We ran RPBE-D3//r2SCAN+rVV10 on TaF5 adsorbed on α-quartz SiO2(0001) with 9.7 geminal silanols per nm² (coverage 0.70 per nm², intact) (remark: the same calculation in r2SCAN+rVV10 missed its lab check; counts from the monomer, though the vapour can be largely dimers) and found that its adsorption energy (negative if bound) is -0.85 eV.